{"formula": "tetragonal NiGe", "sg": "P4/nmm", "xc": "mBEEF", "electronic DOS in a window of about ±0.2 eV centered on the Fermi energy [states/eV per atom]": 0.296, "average v_F [10⁵ m/s]": 6.522}
{"formula": "tetragonal In3Pd2Rh", "sg": "P4/mmm", "xc": "SG4", "calculated energy band gap [eV]": 0.00}
{"formula": "monoclinic MnPtSe4", "sg": "P2/m", "xc": "LDA", "remark": "not the ground state; doubtful: it relaxed to a cell whose proportions differ from the given one's by over 8%", "total magnetic moment per atom [μ_B/atom]": 0.38}
{"formula": "orthorhombic Au6VTa", "sg": "Cmmm", "xc": "HSE06", "calculated energy band gap [eV]": 0.00}
{"formula": "monoclinic ZnMnHg2S2Se2", "sg": "Cm", "xc": "PBEsol", "remark": "not the ground state", "ΔE_f [eV/atom]": -0.36}
{"formula": "trigonal Sn3TiS3Se5", "sg": "P3m1", "xc": "HSE06", "calculated energy band gap [eV]": 1.02}
{"formula": "monoclinic Sb4Te4SeS", "sg": "P2/m", "xc": "LDA", "ΔE_f [eV/atom]": -0.20}
{"formula": "Cu2ZnSnS4", "sg": "I-4", "case": "+2.4% biaxial strain in the (001) plane, other dimensions held", "xc": "HSE06", "calculated min. direct gap [eV]": 1.159}
{"formula": "rhombohedral BiAlZn2O6", "sg": "R3", "case": "-2% biaxial strain in the (11-20) plane", "xc": "PBEsol", "remark": "without LO-TO splitting", "highest optical phonon frequency at Γ [1/cm]": 631}
{"formula": "monoclinic ZnMg5Se6", "sg": "Cm", "xc": "r²SCAN", "volume [A^3/atom]": 25.7}
{"formula": "Li3Ti3Ir3SnSi2", "sg": "Imm2", "xc": "r2SCAN+D3(BJ)-ATM+SOC", "volume [A^3/atom]": 13.8}
{"formula": "tetragonal CuNi2FeN", "sg": "P4/mmm", "xc": "HSE06", "remark": "doubtful", "volume [A^3/atom]": 11.1}
{"formula": "monoclinic SnPdSeS2", "sg": "C2/m", "xc": "rev-vdW-DF2", "frequency of the lowest Γ-point optical mode (negative values denote imaginary frequencies) [1/cm]": 28.96}
{"formula": "ScAg5Si", "sg": "P4/mmm", "xc": "SOGGA", "volume [A^3/atom]": 17.6}
{"formula": "rhombohedral HgMg4S5", "sg": "R3m", "xc": "BLYP", "volume [A^3/atom]": 25.1}
{"formula": "hexagonal SrTe", "sg": "P63/mmc", "case": "+1.2% uniaxial strain along [11-20]", "xc": "PBEsol on HSE06 bands with spin–orbit coupling", "isotropically averaged electron mobility μ_e at room temperature [cm2/V·s]": 49.64, "μ_e along the stress axis at room temperature [cm2/V·s]": 65.45, "average electron mobility perpendicular to the stress at room temperature [cm2/V·s]": 41.74, "hole mobility μ_h at room temperature (averaged over directions) [cm2/V·s]": 58.91, "longitudinal hole mobility μ_h (along the stress, T = 300 K) [cm2/V·s]": 60.56, "mean hole mobility transverse to the applied stress at room temperature [cm2/V·s]": 58.08}